Computed values

Within DFT-HSE06, cadmium tantalum oxide (CdTa2O6) (P4_2/mnm) is found to have a calculated band gap of 4.19 eV. Pt2In (P63/mmc) was studied in DFT-HSE06, where its calculated band gap equals 0.00 eV. Within HISS, C8H16N2O8S2 (P-1) is found to have a calculated band gap of 5.43 eV. Within SG4, MgZn5Se6 (P-62m) (remark: doubtful: the gap is so narrow that the bands may be crossed or inverted) is found to have a calculated band gap of 0.07 eV. BaCdAsF (P4/nmm) (+1.5% uniaxial strain along [001], other dimensions held) was studied in DFT-HSE06, where its calculated band gap equals 1.73 eV. Within DFT-PBEsol, the Ni-Au-Sn compound Ni4AuSn (C2/m) (on the lattice of Ni4CuSn) is found to have a calculated band gap of 0.00 eV. C16H10HgN4S4 (C2) (at 2 GPa) was studied in HSE06+D3, where its calculated band gap equals 3.36 eV. Within DFT-HSE06, the Hf-Ta-Al compound HfTaAl (P6_3/mmc) (on the lattice of TiTaAl) is found to have a calculated band gap of 0.00 eV. Within OFR2, silver zinc aluminum telluride (Ag2ZnAlTe4) (C2) is found to have a calculated band gap of 0.00 eV. Within DFT-HSE06, Nb (Im-3m) (-1% uniaxial strain along [001]) is found to have a calculated band gap of 0.00 eV. Measurements on unstrained Nb (Im-3m) find a band gap of 0 eV (a metal, no gap). the Ta-Nb-Mo compound TaNb2Mo3 (P4/mmm) was studied in DFT-PBEsol, where its calculated band gap equals 0.00 eV. Within DFT-HSE06, Nb3CrC2N2 (P3m1) is found to have a calculated band gap of 0.00 eV. indium gallium scandium arsenide (In4GaScAs6) (Pmm2) was studied in rSCAN, where its calculated band gap equals 0.67 eV. Within r2SCAN+D3(BJ)-ATM, BaCuAsF (P4/nmm) is found to have a calculated band gap of 0.00 eV. MoLiNa2O3F3 (R3) was studied in DFT-HSE06, where its calculated band gap equals 5.61 eV. Within DFT-HSE06, the Ti-Co-Ag compound TiCoAg (I4mm) (at 7.5 GPa) is found to have a calculated band gap of 0.00 eV.